Computed values

Crystal	Space group	Method	ε<sub>2</sub> at 0.5 eV excluding the intraband (Drude) term	ε<sub>2</sub> at 0.75 eV excluding the intraband (Drude) term	ε<sub>2</sub> at 1 eV excluding the intraband (Drude) term	ε<sub>2</sub> at 1.25 eV excluding the intraband (Drude) term	ε<sub>2</sub> at 1.5 eV excluding the intraband (Drude) term	ε<sub>2</sub> at 2 eV excluding the intraband (Drude) term
La2PtCu	Pmc21	r2SCAN	58	50	45	34	22	14
Au5In2Ge	P1	r2SCAN	165	104	67	52	37	19
Y4GeAs3	Pm-3m	r2SCAN	29	22	9.7	8.9	9.1	7.8
orthorhombic Zr<sub>3</sub>RuCu	Cmcm, No. 63	r2SCAN	82	69	52	36	33	24